{"compound": "Ir6DyB4", "space_group": "#191", "method": "r²SCAN", "bulk modulus B_0 [GPa]": 254}
{"compound": "SnAl4O7", "space_group": "#31", "method": "r²SCAN+rVV10", "bulk modulus B_0 [GPa]": 54}
{"compound": "V7RuSc8O32", "space_group": "#5", "method": "r²SCAN", "bulk modulus B_0 [GPa]": 162}
{"compound": "Fe6Ge2Si", "space_group": "P-62m", "method": "r²SCAN", "bulk modulus B_0 [GPa]": 175}
{"compound": "BaSeF", "space_group": "C2/m", "method": "r²SCAN+rVV10", "bulk modulus B_0 [GPa]": 47}
{"compound": "Hf2Sr3O7", "space_group": "#36", "method": "r²SCAN", "bulk modulus B_0 [GPa]": 143}
{"compound": "Sn2Be2AsP3", "space_group": "#5", "method": "r²SCAN", "bulk modulus B_0 [GPa]": 76}
{"compound": "Nb15PtC8", "space_group": "Cm", "method": "r²SCAN", "bulk modulus B_0 [GPa]": 227}
{"compound": "Lu4N2S3", "space_group": "C2/m", "method": "r²SCAN", "bulk modulus B_0 [GPa]": 91}
{"compound": "cubic barium calcium tungstate", "method": "r²SCAN+U", "bulk modulus B_0 [GPa]": 124}
{"compound": "IrSr3", "space_group": "#62", "method": "r²SCAN+rVV10", "bulk modulus B_0 [GPa]": 27}
{"compound": "Ga4Se3", "space_group": "#58", "method": "r²SCAN+rVV10", "bulk modulus B_0 [GPa]": 37}
{"compound": "Ge5Te6", "space_group": "#5", "method": "r²SCAN", "bulk modulus B_0 [GPa]": 22}
{"compound": "ZrCs2Ge3O9", "space_group": "#176", "method": "r²SCAN", "bulk modulus B_0 [GPa]": 62}
{"compound": "Pd40Mg8Sb7P", "space_group": "#139", "method": "r²SCAN", "bulk modulus B_0 [GPa]": 142}
{"compound": "Sc5SiTe4", "space_group": "#166", "method": "r²SCAN+rVV10", "bulk modulus B_0 [GPa]": 72}
{"compound": "Sr2CdAs2", "space_group": "Cmc21", "method": "r²SCAN+rVV10", "bulk modulus B_0 [GPa]": 45}
{"compound": "MnCeSi", "space_group": "#129", "method": "r²SCAN", "bulk modulus B_0 [GPa]": 62}
{"compound": "FeLi3HP2O8", "space_group": "#2", "method": "r²SCAN+U", "bulk modulus B_0 [GPa]": 83}
{"compound": "CaCs2I4", "space_group": "#139", "method": "r²SCAN", "bulk modulus B_0 [GPa]": 12}
{"compound": "Al5CuZr2", "space_group": "#123", "method": "r²SCAN", "bulk modulus B_0 [GPa]": 116}
{"compound": "monoclinic thorium dicarbide", "method": "r²SCAN", "bulk modulus B_0 [GPa]": 124}
{"compound": "BaBS3", "space_group": "#14", "method": "r²SCAN", "bulk modulus B_0 [GPa]": 27}
{"compound": "Ti3Zr2Ge4", "space_group": "#14", "method": "r²SCAN", "bulk modulus B_0 [GPa]": 141}
{"compound": "Bi2FeTb6", "space_group": "#189", "method": "r²SCAN", "bulk modulus B_0 [GPa]": 57}
{"compound": "MnFe4Al3", "space_group": "P4/mmm", "method": "r²SCAN", "bulk modulus B_0 [GPa]": 129}
{"compound": "alpha-niobium oxyphosphate", "method": "r²SCAN", "bulk modulus B_0 [GPa]": 61}
{"compound": "CdAsP", "space_group": "#33", "method": "r²SCAN", "bulk modulus B_0 [GPa]": 56}
{"compound": "In2Pt2Sc", "space_group": "#164", "method": "r²SCAN", "bulk modulus B_0 [GPa]": 127}
{"compound": "Ga5Zn3Ba2", "space_group": "#115", "method": "r²SCAN+rVV10", "bulk modulus B_0 [GPa]": 57}
{"compound": "CoFe3B4", "space_group": "#6", "method": "r²SCAN", "bulk modulus B_0 [GPa]": 237}
{"compound": "Rh2Mg3Li", "space_group": "#164", "method": "r²SCAN", "bulk modulus B_0 [GPa]": 86}